DFT results

crystal  system  functional  total aluminum spin population [electrons]  total oxygen spin population [electrons]  total yttrium spin population [electrons]  total zinc spin population [electrons]
alpha-aluminum oxide  Zn(Al)-Y(Al) complex, charge +1, spin 1, about C1 symmetry  DD-PBE0 on HSE06 geometries  -0.04  2.02  0.01  0.01